{"compound": "Hf2RhIn", "space_group": "#123", "method": "DFT (r2SCAN)", "mean Bader charge on hafnium atoms [e]": 1.20, "mean Bader charge on rhodium atoms [e]": -1.58, "mean Bader charge on indium atoms [e]": -0.82}